Computed values

| formula | symmetry | functional | calculated bandgap [eV] |
|---|---|---|---|
| zircon-type GdVO4 | - | r2SCAN | 3.38 |
| Na2Y4SnSe2S6 | C2/m | HSE06 | 2.21 |